Simulation summary

| compound | symmetry | functional | m_h* (harmonic average over directions) [m_e] |
|---|---|---|---|
| Ga2GeTe | I-42d | LAK | 0.124 |
| Cd4HgZnS6 | P3m1 | r2SCAN+SOC | 0.736 |